Calculated properties

| Crystal | System | Method | Remark | ¹⁷O isotropic hyperfine coupling constant [MHz] | Smallest-magnitude ¹⁷O A-tensor principal component [MHz] | Intermediate-magnitude principal component of the oxygen-17 hyperfine interaction [MHz] | ¹⁷O HFC tensor principal value of greatest magnitude [MHz] |
|---|---|---|---|---|---|---|---|
| non-crystalline Ga-Zn oxide of metal composition Ga:Zn = 2:1 | O atom (neighbours Ga at 1.87 Å (which has 3 O), Ga at 1.87 Å (4 O), Ga at 1.93 Å (4 O); 3.18 Å from the defect) at an O vacancy (charge +1; the missing O was bonded to 2 Ga and 1 Zn; nearest metals Zn at 1.9 Å, Ga at 1.9 Å, Ga at 2.5 Å, Ga at 3.1 Å and Ga at 3.2 Å) | r²SCAN | not checked against measurements; a learned potential made the glass; this form is never the stable one in HSE06 | -69.3 | -58.8 | -59.5 | -89.4 |
| In-Ga-Zn oxide (amorphous, 2:1:1 metal atomic ratio) | O atom (neighbours In at 2.09 Å (which has 5 O), Ga at 2.11 Å (5 O), In at 2.28 Å (5 O), In at 2.31 Å (6 O); 2.58 Å from the defect) at an O vacancy (charge +1; the missing O was bonded to 3 In and 1 Ga; nearest metals In at 1.9 Å, In at 2.0 Å, Ga at 2.4 Å, In at 2.8 Å and Zn at 3.3 Å) | LAK on r2SCAN geometries | not checked against measurements; a learned potential made the glass; it may ionize in a larger cell; this form is never the stable one in HSE06 | -70.8 | -61.8 | -62.3 | -88.3 |
| non-crystalline Ga-Zn oxide of metal composition Ga:Zn = 1:2 | O atom (neighbours Ga at 1.83 Å (which has 3 O), Zn at 1.92 Å (4 O), Zn at 1.97 Å (4 O); 3.63 Å from the defect) at an O vacancy holding one H (charge 0; as H on metal; the missing O was bonded to 1 Ga and 3 Zn; nearest metals Ga at 2.0 Å, Zn at 2.0 Å, Zn at 2.3 Å, Zn at 2.6 Å and Ga at 3.5 Å) | HSE06 on r2SCAN geometries | not checked against measurements; a learned potential made the glass; this form is never the stable one in HSE06 | -75.0 | -61.0 | -62.0 | -101 |
| amorphous InGaZnO4 | O atom (neighbours Ga at 1.85 Å (which has 4 O), Zn at 1.97 Å (4 O), Zn at 1.98 Å (4 O); 6.16 Å from the defect) at an O vacancy holding one H (charge 0; as H on metal; the missing O was bonded to 3 In and 1 Zn; nearest metals In at 2.1 Å, Zn at 2.3 Å, In at 2.5 Å, In at 2.8 Å and Ga at 3.0 Å) | LAK on r2SCAN geometries | not checked against measurements; a learned potential made the glass; this form is never the stable one in HSE06 | -69.4 | -58.8 | -59.1 | -90.3 |
| non-crystalline In-Zn oxide of metal composition In:Zn = 1:2 | O atom (neighbours Zn at 1.93 Å (which has 4 O), Zn at 1.96 Å (4 O), In at 2.05 Å (4 O); 3.01 Å from the defect) with the most spin in its sphere at an O vacancy (charge +1; the missing O was bonded to 1 In and 2 Zn; nearest metals Zn at 1.9 Å, Zn at 1.9 Å, In at 2.1 Å, Zn at 3.3 Å and Zn at 3.4 Å) | r²SCAN | not checked against measurements; a learned potential made the glass; this form is never the stable one in HSE06 | -52.4 | -37.5 | -38.0 | -81.5 |
| glassy Ga₂O₃ | O atom (neighbours Ga at 1.83 Å (which has 4 O), Ga at 1.84 Å (4 O), Ga at 1.90 Å (3 O); 2.99 Å from the defect) at an O vacancy holding one H (charge 0; as H on metal; the missing O was bonded to 4 Ga; nearest metals Ga at 1.6 Å, Ga at 2.0 Å, Ga at 2.2 Å, Ga at 2.2 Å and Ga at 3.3 Å) | HSE06 on r2SCAN geometries | not checked against measurements; a learned potential made the glass; it may ionize in a larger cell; this form is never the stable one in HSE06 | -105 | -96.0 | -97.0 | -123 |
| non-crystalline In-Ga oxide of metal composition In:Ga = 2:1 | O atom (neighbours Ga at 1.81 Å (which has 3 O), Ga at 2.08 Å (5 O), In at 2.28 Å (6 O), In at 2.62 Å (6 O); 2.88 Å from the defect) at an O vacancy (charge +1; the missing O was bonded to 2 In and 1 Ga; nearest metals Ga at 1.8 Å, In at 2.2 Å, In at 2.6 Å, In at 3.2 Å and In at 3.4 Å) | LAK on r2SCAN geometries | not checked against measurements; a learned potential made the glass; it may ionize in a larger cell; this form is never the stable one in HSE06 | -41.6 | -30.6 | -31.0 | -63.2 |
| non-crystalline In-Ga oxide of metal composition In:Ga = 3:1 | O atom (neighbours Ga at 1.89 Å (which has 3 O), In at 2.17 Å (5 O), In at 2.24 Å (6 O), In at 2.26 Å (6 O); 2.8 Å from the defect) at an O vacancy (charge +1; the missing O was bonded to 2 In and 2 Ga; nearest metals Ga at 1.8 Å, Ga at 2.2 Å, In at 2.5 Å, In at 2.6 Å and In at 3.6 Å) | LAK on r2SCAN geometries | not checked against measurements; a learned potential made the glass; it may ionize in a larger cell; this form is never the stable one in HSE06 | -57.7 | -49.9 | -50.0 | -73.3 |
| non-crystalline Ga-Zn oxide of metal composition Ga:Zn = 1:5 | O atom (neighbours Ga at 1.81 Å (which has 3 O), Zn at 1.94 Å (4 O), Zn at 2.02 Å (4 O); 2.66 Å from the defect) at an O vacancy (charge +1; the missing O was bonded to 2 Ga and 1 Zn; nearest metals Ga at 1.4 Å, Ga at 1.7 Å, Zn at 2.6 Å, Zn at 3.1 Å and Zn at 3.2 Å) | r²SCAN | not checked against measurements; a learned potential made the glass; the structure isn't a minimum in HSE06; this form is never the stable one in HSE06 | -38.4 | -18.9 | -19.2 | -77.0 |
| amorphous In-Ga-Zn oxide (In:Ga:Zn = 1:3:2) | O atom (neighbours Zn at 1.99 Å (which has 4 O), Ga at 2.06 Å (5 O), In at 2.22 Å (5 O), In at 2.39 Å (4 O); 3.49 Å from the defect) at an O vacancy holding one H (charge 0; as H on metal; the missing O was bonded to 1 In, 1 Ga and 1 Zn; nearest metals Zn at 1.9 Å, In at 2.2 Å, Ga at 2.9 Å, Zn at 3.3 Å and Zn at 3.7 Å) | r²SCAN | not checked against measurements; a learned potential made the glass; this form is never the stable one in HSE06 | -45.5 | -34.7 | -34.7 | -67.0 |
| non-crystalline In-Zn oxide of metal composition In:Zn = 1:1 | O atom (neighbours Zn at 1.93 Å (which has 4 O), Zn at 1.95 Å (4 O), Zn at 1.96 Å (3 O), In at 2.29 Å (6 O); 3.34 Å from the defect) at an O vacancy (charge +1; the missing O was bonded to 1 In and 2 Zn; nearest metals Zn at 1.7 Å, Zn at 1.9 Å, In at 2.4 Å, In at 3.4 Å and Zn at 3.6 Å) | LAK on r2SCAN geometries | not checked against measurements; a learned potential made the glass; it may ionize in a larger cell; this form is never the stable one in HSE06 | -36.9 | -27.6 | -27.8 | -55.3 |
| In-Ga-Zn oxide (amorphous, 5:1:6 metal atomic ratio) | O atom (neighbours Zn at 1.86 Å (which has 4 O), Zn at 1.89 Å (4 O), In at 2.05 Å (3 O); 3.53 Å from the defect) at an O vacancy (charge +1; the missing O was bonded to 2 In and 2 Zn; nearest metals In at 2.0 Å, Zn at 2.1 Å, In at 2.2 Å, Zn at 2.6 Å and Ga at 3.6 Å) | HSE06 on r2SCAN geometries | not checked against measurements; a learned potential made the glass; this form is never the stable one in HSE06 | -22.0 | -12.4 | -12.7 | -40.7 |
| amorphous In-Ga-Zn oxide (In:Ga:Zn = 3:2:1) | O atom (neighbours Ga at 2.04 Å (which has 5 O), In at 2.06 Å (6 O), In at 2.15 Å (6 O), In at 2.27 Å (5 O); 2.95 Å from the defect) at an O vacancy (charge +1; the missing O was bonded to 2 In and 2 Ga; nearest metals In at 2.1 Å, Ga at 2.3 Å, In at 2.3 Å, Ga at 2.4 Å and In at 3.0 Å) | HSE06 on r2SCAN geometries | not checked against measurements; a learned potential made the glass; it may ionize in a larger cell; this form is never the stable one in HSE06 | -67.2 | -61.2 | -61.5 | -78.8 |
| In-Ga-Zn oxide (amorphous, 4:1:1 metal atomic ratio) | O atom (neighbours In at 2.11 Å (which has 4 O), In at 2.14 Å (5 O), In at 2.29 Å (6 O), In at 2.37 Å (6 O); 2.54 Å from the defect) at an O vacancy (charge +1; the missing O was bonded to 4 In; nearest metals In at 2.2 Å, In at 2.3 Å, In at 2.5 Å, In at 2.7 Å and Ga at 3.3 Å) | r²SCAN | not checked against measurements; a learned potential made the glass; it may ionize in a larger cell; this form is never the stable one in HSE06 | -61.5 | -52.0 | -52.5 | -80.2 |
| non-crystalline In-Ga oxide of metal composition In:Ga = 1:2 | O atom (neighbours Ga at 2.03 Å (which has 5 O), Ga at 2.07 Å (4 O), In at 2.13 Å (5 O), In at 2.24 Å (4 O); 2.48 Å from the defect) at an O vacancy holding one H (charge 0; as H on metal; the missing O was bonded to 3 In and 1 Ga; nearest metals Ga at 1.8 Å, In at 2.2 Å, In at 2.4 Å, In at 2.8 Å and Ga at 3.0 Å) | HSE06 on r2SCAN geometries | not checked against measurements; a learned potential made the glass; this form is never the stable one in HSE06 | -52.6 | -43.0 | -43.1 | -71.6 |
| In-Ga-Zn oxide (amorphous, 3:1:1 metal atomic ratio) | O atom (neighbours Ga at 1.86 Å (which has 4 O), Ga at 1.91 Å (3 O), In at 2.07 Å (5 O); 2.64 Å from the defect) at an O vacancy holding one H (charge 0; as H on metal; the missing O was bonded to 3 In and 1 Ga; nearest metals Ga at 1.6 Å, In at 2.3 Å, In at 2.5 Å, In at 3.6 Å and Ga at 3.8 Å) | LAK on r2SCAN geometries | not checked against measurements; a learned potential made the glass; it may ionize in a larger cell; this form is never the stable one in HSE06 | -132 | -122 | -122 | -151 |
| amorphous In-Ga-Zn oxide (In:Ga:Zn = 1:1:2) | O atom (neighbours Ga at 1.91 Å (which has 4 O), Zn at 2.00 Å (4 O), In at 2.20 Å (6 O), In at 2.30 Å (4 O); 3.32 Å from the defect) at an O vacancy holding one H (charge 0; as H on metal; the missing O was bonded to 2 In and 2 Zn; nearest metals In at 1.9 Å, Zn at 2.0 Å, Zn at 2.2 Å, In at 2.7 Å and Zn at 3.5 Å) | r²SCAN | not checked against measurements; a learned potential made the glass; this form is never the stable one in HSE06 | -47.5 | -39.8 | -39.9 | -62.9 |
| In-Ga-Zn oxide (amorphous, 3:1:2 metal atomic ratio) | O atom (neighbours Zn at 1.99 Å (which has 4 O), In at 2.12 Å (4 O), In at 2.13 Å (6 O), In at 2.45 Å (6 O); 3.62 Å from the defect) at an O vacancy holding one H (charge 0; as H on metal; the missing O was bonded to 3 In and 1 Ga; nearest metals In at 2.0 Å, Ga at 2.1 Å, In at 2.2 Å, In at 2.3 Å and Zn at 3.2 Å) | r²SCAN | not checked against measurements; a learned potential made the glass; it may ionize in a larger cell; this form is never the stable one in HSE06 | -61.8 | -45.6 | -45.8 | -94.1 |
| In-Ga-Zn oxide (amorphous, 1:4:1 metal atomic ratio) | O atom (neighbours Ga at 1.83 Å (which has 4 O), Ga at 1.87 Å (5 O), In at 2.16 Å (5 O); 3.25 Å from the defect) at an O vacancy (charge +1; the missing O was bonded to 1 Ga and 2 Zn; nearest metals Zn at 1.6 Å, Ga at 2.0 Å, Zn at 2.2 Å, Ga at 3.2 Å and In at 3.6 Å) | HSE06 on r2SCAN geometries | not checked against measurements; a learned potential made the glass; this form is never the stable one in HSE06 | -25.6 | -15.6 | -16.1 | -45.2 |
| In-Ga-Zn oxide (amorphous, 1:3:6 metal atomic ratio) | O atom (neighbours Ga at 1.84 Å (which has 4 O), Ga at 1.84 Å (4 O), Zn at 1.96 Å (3 O); 3.66 Å from the defect) at an O vacancy holding one H (charge 0; as H on metal; the missing O was bonded to 4 Zn; nearest metals Zn at 2.0 Å, Zn at 2.0 Å, Zn at 2.0 Å, Zn at 2.2 Å and Zn at 3.2 Å) | HSE06 on r2SCAN geometries | not checked against measurements; a learned potential made the glass; it may ionize in a larger cell; this form is never the stable one in HSE06 | -47.4 | -40.8 | -41.0 | -60.4 |
| In-Ga-Zn oxide (amorphous, 5:1:3 metal atomic ratio) | O atom (neighbours Ga at 1.88 Å (which has 3 O), Ga at 1.91 Å (4 O), Zn at 2.10 Å (5 O), In at 2.33 Å (5 O); 2.9 Å from the defect) at an O vacancy (charge +1; the missing O was bonded to 1 Ga and 2 Zn; nearest metals Ga at 1.8 Å, Zn at 2.0 Å, Zn at 2.2 Å, In at 2.9 Å and Ga at 3.4 Å) | HSE06 on r2SCAN geometries | not checked against measurements; a learned potential made the glass; this form is never the stable one in HSE06 | -34.2 | -26.5 | -26.8 | -49.2 |
| amorphous In-Ga-Zn oxide (In:Ga:Zn = 1:2:1) | O atom (neighbours Ga at 1.86 Å (which has 4 O), Ga at 1.92 Å (4 O), Zn at 2.15 Å (4 O), In at 2.39 Å (5 O); 3.26 Å from the defect) at an O vacancy (charge +1; the missing O was bonded to 1 In, 1 Ga and 1 Zn; nearest metals Ga at 1.9 Å, Zn at 2.0 Å, In at 2.6 Å, In at 3.1 Å and Ga at 3.4 Å) | r²SCAN | not checked against measurements; a learned potential made the glass; this form is never the stable one in HSE06 | -63.8 | -55.2 | -55.4 | -80.9 |
| amorphous In-Ga-Zn oxide (In:Ga:Zn = 2:1:3) | O atom (neighbours Zn at 1.92 Å (which has 4 O), In at 2.03 Å (4 O), In at 2.09 Å (6 O); 3.18 Å from the defect) at an O vacancy (charge +1; the missing O was bonded to 1 In and 2 Zn; nearest metals Zn at 1.6 Å, In at 2.0 Å, Zn at 2.5 Å, Zn at 3.3 Å and Zn at 3.4 Å) | r²SCAN | not checked against measurements; a learned potential made the glass; the structure isn't a minimum in HSE06; it may ionize in a larger cell; this form is never the stable one in HSE06 | -52.1 | -38.4 | -38.9 | -79.1 |
| amorphous In-Zn oxide (In:Zn = 1:3) | O atom (neighbours Zn at 1.94 Å (which has 4 O), Zn at 1.96 Å (3 O), In at 2.20 Å (5 O), Zn at 2.21 Å (5 O); 2.81 Å from the defect) at an O vacancy (charge +1; the missing O was bonded to 1 In and 3 Zn; nearest metals Zn at 1.9 Å, Zn at 2.0 Å, Zn at 2.1 Å, In at 2.2 Å and Zn at 3.1 Å) | LAK on r2SCAN geometries | not checked against measurements; a learned potential made the glass; it may ionize in a larger cell; this form is never the stable one in HSE06 | -48.5 | -38.4 | -38.5 | -68.5 |
| non-crystalline Ga-Zn oxide of metal composition Ga:Zn = 5:1 | O atom (neighbours Zn at 1.94 Å (which has 4 O), Ga at 1.96 Å (5 O), Ga at 2.06 Å (4 O), Zn at 2.16 Å (4 O); 3.0 Å from the defect) at an O vacancy holding two H (charge +1; as one H on metal and a hydroxyl; the missing O was bonded to 3 Ga; nearest metals Ga at 1.8 Å, Ga at 1.9 Å, Ga at 2.3 Å, Zn at 2.8 Å and Ga at 3.0 Å) | r²SCAN | not checked against measurements; a learned potential made the glass; this form is never the stable one in HSE06 | -86.0 | -72.0 | -73.0 | -112 |